When Al$_5$C$_3$N (P6$_3$mc) (under uniaxial strain of +1% in the [11$\bar{2}$0] direction, other dimensions fixed) is calculated with r2SCAN, the calculated direct band gap is 1.919 eV.